Calculated properties

When Al–N bond cleavage in Al(OH)₂(H₂O)-NHAl(OH)₂(H₂O) (a cluster model of AlN) by HBr in aqueous solution (3 additional explicit water molecules, 1 M preassociated etchant, direct pathway without an adduct, not the lowest pathway found) is calculated with ωB97M-V/C-PCM//B3LYP-D4 (remark: this method missed its lab check; the metal has fewer neighbors than in many solids, so may react far more easily than its film; the metal may hold too few waters; ωB97M-V's barriers on metals are below measured ones; forms with a further bridge, which can be much lower, were left out), the free energy of activation ΔG_act (25 °C, max. rise from reactants or any prior minimum) is 79.0 kJ/mol.
When hydrolytic Si–N scission mediated by aqueous H₃PO₄ in a Si(NH₂)₃-NHSiH₃ cluster representing silicon nitride (associative pathway, 3 additional explicit waters, etchant concentration 1 mol/L) is calculated with LC-ωPBE-D3(BJ)/SMD//B3LYP-D4 (remark: this method missed its lab check; probably overstates the barrier, as another protonated group would leave first; a lower path may exist; ωB97M-V's Si-N barriers are far below those from measured etch rates), the free energy of activation ΔG_act (25 °C, max. rise from reactants or any prior minimum) is 40.2 kJ/mol and the per-bond log10 TST rate (rate in s⁻¹) for 1 M etchant at T = 25 °C is 5.7.
We ran ωB97M-V/SMD//B3LYP-D4 on aqueous-phase Ge–F scission of Ge(OH)₃-F by HF (3 added explicit waters, c(etchant) = 1 mol/L, associative path instead of the lowest path located) (remark: this method missed its lab check) and found that its free energy of activation ΔG_act (25 °C, max. rise from reactants or any prior minimum) is 38.2 kJ/mol.
When the aqueous cleavage of the Si-Si bond of SiF₃-SiH₂CH₃ (a cluster model of carbon-doped silicon) by OH⁻ (associative pathway, 3 additional explicit waters, etchant concentration 1 mol/L) is calculated with LC-ωPBE-D3(BJ)/SMD//B3LYP-D4 (remark: this method missed its lab check), the free energy of activation ΔG_act (25 °C, max. rise from reactants or any prior minimum) is 115.5 kJ/mol and the per-bond log10 TST rate (rate in s⁻¹) for 1 M etchant at T = 25 °C is -7.4.
When the Si–N bond-breaking reaction between H₃PO₄ and Si(OH)F₂-NHSiH₃ (silicon nitride in the cluster approximation) under aqueous conditions (associative pathway, 3 additional explicit waters, etchant concentration 1 mol/L) is calculated with LC-ωPBE-D3(BJ)/SMD//B3LYP-D4 (remark: this method missed its lab check; ωB97M-V's Si-N barriers are far below those from measured etch rates), the free energy of activation ΔG_act (25 °C, max. rise from reactants or any prior minimum) is 32.4 kJ/mol and the per-bond log10 TST rate (rate in s⁻¹) for 1 M etchant at T = 25 °C is 7.1.
We ran LC-ωPBE-D3(BJ)/SMD//B3LYP-D4 on Si–Si bond scission by OH⁻ in water for the silicon model cluster SiH(SiH₃)₂–SiH₃ (associative pathway, 2 additional explicit waters, etchant concentration 1 mol/L) (remark: this method missed its lab check) and found that its free energy of activation ΔG_act (25 °C, max. rise from reactants or any prior minimum) is 66.5 kJ/mol and its per-bond log10 TST rate (rate in s⁻¹) for 1 M etchant at T = 25 °C is 1.1.
We ran ωB97M-V/C-PCM//B3LYP-D4 on the aqueous cleavage of the In-O bond of In(OH)2(H2O)-OSi(OH)3 (a cluster model of a silicate of In) by F⁻ (3 further explicit waters, etchant at 1 mol/L, a path on which the metal first binds the new group) (remark: this method missed its lab check; the metal has fewer neighbors than in many solids, so may react far more easily than its film; the metal may hold too few waters; ωB97M-V's barriers on metals are below measured ones; forms with a further bridge, which can be much lower, were left out) and found that its free energy of activation ΔG_act (25 °C, max. rise from reactants or any prior minimum) is 25.1 kJ/mol and its per-bond log10 TST rate (rate in s⁻¹) for 1 M etchant at T = 25 °C is 8.4.
We ran r2SCAN-D4/SMD//B3LYP-D4 on the wet-etch step hydrolysing the Si-H bond of SiH₂(GeH₃)-H (SiGe cluster model) with acid H₃O⁺ in water (with 3 extra water molecules treated explicitly, 1 mol L⁻¹ etchant, direct pathway involving no adduct) (remark: this method missed its lab check; probably too high, as the hydronium must stay beside the bond) and found that its free energy of activation ΔG_act (25 °C, max. rise from reactants or any prior minimum) is 118.9 kJ/mol and its per-bond log10 TST rate (rate in s⁻¹) for 1 M etchant at T = 25 °C is -8.0.
We ran r2SCAN-D4/SMD//B3LYP-D4 on the aqueous oxidation of the Si-H bond of Si(SiH3)F2-H (a cluster model of silicon) by H2O2 with NH3 (3 further explicit waters, etchant at 1 mol/L, its parts already together, multistep oxidation) (remark: this method missed its lab check) and found that its largest free energy barrier at 25 °C measured from the reactants or any preceding on- or off-pathway minimum is 46.3 kJ/mol and its log10(k_Eyring/s⁻¹) per bond at 25 °C with 1 mol/L pre-associated etchant is 4.7.
When Ge(OH)F₂-OSiH₃ + F⁻(aq) (Ge–O cleavage, SiGe oxide cluster model) (microsolvated by 3 additional waters, etchant at 1 mol L⁻¹, second alternative to the lowest-energy path found, associative mechanism) is calculated with ωB97M-V/SMD//B3LYP-D4 (remark: this method missed its lab check), the free energy of activation ΔG_act (25 °C, max. rise from reactants or any prior minimum) is 31.8 kJ/mol.
When H₃O⁺-assisted cleavage of the Si–Ge bond by HF in water for the SiH₂(OH)-GeH₃ cluster model of SiGe (associative reaction path, 1 M etchant as a preformed complex, 3 added explicit waters) is calculated with r2SCAN-D4/SMD//B3LYP-D4 (remark: this method missed its lab check; ωB97M-V's barriers for Ge and SiGe are far above those from measured etch rates), the free energy of activation ΔG_act (25 °C, max. rise from reactants or any prior minimum) is 84.8 kJ/mol and the log10(k_Eyring/s⁻¹) per bond at 25 °C with 1 mol/L pre-associated etchant is -2.1.
When the aqueous cleavage of the Si-O bond of Si(CH3)(OH)2-OH (a cluster model of a low-k organosilicate) by water (3 further explicit waters, in pure water, associative path) is calculated with PBE0-D3(BJ)/SMD//B3LYP-D4 (remark: this method missed its lab check), the free energy of activation ΔG_act (25 °C, max. rise from reactants or any prior minimum) is 110.4 kJ/mol and the log10(k_Eyring/s⁻¹) per bond at 25 °C in pure water is -6.6.